First-principles data

At the r²SCAN+rVV10 level, B7Se3 [C2/m] shows a crystallographic density D_x of 3.68 g cm⁻³, a formation energy ΔE_cp relative to the most competing phases of 156 meV per atom and a cohesive energy (E_coh) of 5.27 eV atom⁻¹.
According to r²SCAN, Pt2MnIn [I4/mmm] has a crystallographic density D_x of 14.42 g cm⁻³, a formation energy ΔE_cp relative to the most competing phases of 58 meV per atom, a cohesive energy (E_coh) of 4.88 eV atom⁻¹ and a DOS at the Fermi level of 0.30 per eV per atom.